With ωB97M-V//ωB97X-D3(BJ), we obtain for the formation of the weakly bound complex SnH$_2$⁺ plus free CF$_3$ and 2 outgoing electrons by electron impact on gas-phase SnH$_2$(CF$_3$) (remark: not checked against measurements) a thermochemical threshold at 0 K of 9.43 eV. With PBE0-D3(BJ)//ωB97X-D3(BJ), we obtain for the gas-phase ion-pair formation e⁻ + TiCl(NMe2)2 → TiCl(NMe2)⁺ + NMe2⁻ + e⁻ (remark: not checked against measurements) a thermochemical threshold at 0 K of 9.69 eV. With CCSD(T)//ωB97X-D3(BJ), we obtain for the gas-phase dipolar dissociation e⁻ + CrO$_2$Cl(NH$_2$) → CrO$_2$Cl⁻ + NH$_2$⁺ + e⁻ (remark: not checked against measurements; some of this molecule's thresholds have a large triples correction) a thermochemical threshold at 0 K of 11.11 eV. Calculations on the dissociative attachment process e + NbCl$_5$(CO) → Cl + NbCl$_4$(CO)⁻ in the gas phase with ωB97M-V//ωB97X-D3(BJ) (remark: not checked against measurements) yield a thermochemical threshold at 0 K of -0.36 eV. Calculations on the gas-phase ion-pair formation e⁻ + GaMe(SH) → GaMe⁺ + SH⁻ + e⁻ with r²SCAN-D4//ωB97X-D3(BJ) (remark: not checked against measurements) yield a thermochemical threshold at 0 K of 7.75 eV. Calculations on the dissociative (e,2e) reaction of gas-phase LaFCl$_2$ leading to neutral LaFCl and the Cl⁺ ion with CCSD(T)//ωB97X-D3(BJ) (remark: not checked against measurements) yield a thermochemical threshold at 0 K of 18.19 eV. Calculations on the gas-phase dissociative ionization e⁻ + SeCl(NEtMe) → SeCl⁺ + NEtMe + 2 e⁻ with B2GP-PLYP-D3(BJ)//ωB97X-D3(BJ) (remark: not checked against measurements) yield a thermochemical threshold at 0 K of 11.62 eV. With CCSD(T)//ωB97X-D3(BJ), we obtain for the gas-phase dissociative electron attachment e⁻ + MoMeF → MoMe⁻ + F (remark: not checked against measurements) a thermochemical threshold at 0 K of 4.52 eV. Calculations on the gas-phase dissociative ionization e⁻ + SiH2(iBu) → SiH2⁺ + iBu + 2 e⁻ with B2GP-PLYP-D3(BJ)//ωB97X-D3(BJ) (remark: not checked against measurements) yield a thermochemical threshold at 0 K of 11.57 eV. With ωB97M-V//ωB97X-D3(BJ), we obtain for the gas-phase dissociative electron attachment e⁻ + InMe2(OAc) → InMe(OAc) + CH3⁻ (remark: not checked against measurements) a thermochemical threshold at 0 K of 2.76 eV. Calculations on dissociative electron capture by In(NCO) to form In + NCO⁻ in the gas phase with CCSD(T)//ωB97X-D3(BJ) (remark: not checked against measurements) yield a thermochemical threshold at 0 K of 0.61 eV. With B2GP-PLYP-D3(BJ)//ωB97X-D3(BJ), we obtain for the reaction CHClBr$_2$(g) + e⁻ → CHBr$_2$⁺(g) + Cl(g) + 2e⁻ (remark: this method's mean absolute error is over its lab check's limit) a thermochemical threshold at 0 K of 11.13 eV. Calculations on the gas-phase dissociative ionization e⁻ + RhI3 → RhI2 + I⁺ + 2 e⁻ with r²SCAN-D4//ωB97X-D3(BJ) (remark: not checked against measurements; includes a large, rough spin-orbit shift; a ground state's spin is unsure) yield a thermochemical threshold at 0 K of 12.08 eV. Calculations on the gas-phase ion-pair formation e⁻ + SnH3(NHtBu) → SnH2(NHtBu)⁺ + H⁻ + e⁻ with ωB97M-V//ωB97X-D3(BJ) (remark: not checked against measurements) yield a thermochemical threshold at 0 K of 8.84 eV. Calculations on the gas-phase ion-pair dissociation e⁻ + SeOCl$_2$ → SeCl$_2$⁺ + O⁻ + e⁻ with PBE0-D3(BJ)//ωB97X-D3(BJ) (remark: not checked against measurements) yield a thermochemical threshold at 0 K of 11.42 eV. Calculations on the gas-phase ion-pair formation e⁻ + acnac → CH3CCHC(O)CH3⁻ + NMe⁺ (rearranged) + e⁻ (parent molecule: the neutral radical of the 4-methylamino-3-penten-2-onato ligand) with PBE0-D3(BJ)//ωB97X-D3(BJ) (remark: not checked against measurements) yield a thermochemical threshold at 0 K of 10.35 eV. Calculations on the gas-phase dissociative electron attachment e⁻ + BMe2(OCH2CF3) → BMe2 + OCH2CF3⁻ with B2GP-PLYP-D3(BJ)//ωB97X-D3(BJ) (remark: not checked against measurements) yield a thermochemical threshold at 0 K of 3.40 eV. With ωB97M-V//ωB97X-D3(BJ), we obtain for the gas-phase dissociative electron attachment e⁻ + TeHPh → TePh + H⁻ (remark: not checked against measurements) a thermochemical threshold at 0 K of 1.84 eV. With B2GP-PLYP-D3(BJ)//ωB97X-D3(BJ), we obtain for the gas-phase dissociative electron attachment e⁻ + Al2Me6 → AlMe3⁻ + AlMe3 (remark: not checked against measurements) a thermochemical threshold at 0 K of 0.95 eV. With CCSD(T)//ωB97X-D3(BJ), we obtain for the gas-phase ion-pair formation e⁻ + chd → C6H7⁺ (SMILES [CH]1C=CC=CC1) + H⁻ + e⁻ (parent molecule: 1,3-cyclohexadiene) (remark: not checked against measurements) a thermochemical threshold at 0 K of 9.29 eV. Calculations on the gas-phase dissociative electron attachment e⁻ + InMe(NH3) → In(NH3) + CH3⁻ with PBE0-D3(BJ)//ωB97X-D3(BJ) (remark: not checked against measurements) yield a thermochemical threshold at 0 K of 2.25 eV. Calculations on the gas-phase dissociative ionization e⁻ + HfCl3(OH) → HfCl2(OH)⁺ + Cl + 2 e⁻ with ωB97M-V//ωB97X-D3(BJ) (remark: not checked against measurements) yield a thermochemical threshold at 0 K of 12.62 eV. Calculations on the gas-phase dissociative electron attachment e⁻ + FeCp(SiH3)(CO) → FeCp(SiH3)⁻ + CO with ωB97M-V//ωB97X-D3(BJ) (remark: not checked against measurements; far from the other functionals) yield a thermochemical threshold at 0 K of -0.53 eV. Calculations on the dissociative (e,2e) reaction of gas-phase BrNO leading to neutral NBr and the O⁺ ion with r²SCAN-D4//ωB97X-D3(BJ) (remark: not checked against measurements) yield a thermochemical threshold at 0 K of 19.25 eV. Calculations on the gas-phase dissociative electron attachment e⁻ + RuMeF2 → RuF2 + CH3⁻ with CCSD(T)//ωB97X-D3(BJ) (remark: not checked against measurements) yield a thermochemical threshold at 0 K of 1.94 eV. Calculations on the gas-phase dissociative electron attachment e⁻ + GeCl2(OtBu) → GeCl2⁻ + OtBu with r²SCAN-D4//ωB97X-D3(BJ) (remark: not checked against measurements) yield a thermochemical threshold at 0 K of 0.27 eV. Calculations on the gas-phase EI fragmentation of Ir(allyl) giving [allyl]⁺ + Ir + 2e⁻ with r²SCAN-D4//ωB97X-D3(BJ) (remark: not checked against measurements; includes a large, rough spin-orbit shift) yield a thermochemical threshold at 0 K of 11.38 eV. With r²SCAN-D4//ωB97X-D3(BJ), we obtain for the gas-phase ion-pair formation e⁻ + SiCl4(NHMe2) → SiCl3(NHMe2)⁺ + Cl⁻ + e⁻ (remark: not checked against measurements) a thermochemical threshold at 0 K of 5.62 eV. Calculations on the gas-phase dissociative ionization e⁻ + CrO2Cl(NH2) → CrOCl(NH2)⁺ + O + 2 e⁻ with B2GP-PLYP-D3(BJ)//ωB97X-D3(BJ) (remark: not checked against measurements; the double hybrid and the other functionals disagree) yield a thermochemical threshold at 0 K of 15.76 eV. Calculations on the gas-phase dissociative ionization e⁻ + Zr(OEt)3 → Zr(OEt)2⁺ + OEt + 2 e⁻ with B2GP-PLYP-D3(BJ)//ωB97X-D3(BJ) (remark: not checked against measurements; a structure keeps a stray imaginary mode) yield a thermochemical threshold at 0 K of 10.83 eV. With r²SCAN-D4//ωB97X-D3(BJ), we obtain for the reaction SbCl$_3$(NH$_3$)(g) + e⁻ → SbCl$_2$(NH$_3$)⁺(g) + Cl(g) + 2e⁻ (remark: not checked against measurements) a thermochemical threshold at 0 K of 10.00 eV. Calculations on the gas-phase dissociative electron attachment e⁻ + SbH2(NMe2) → SbH2⁻ + NMe2 with CCSD(T)//ωB97X-D3(BJ) (remark: not checked against measurements) yield a thermochemical threshold at 0 K of 0.74 eV.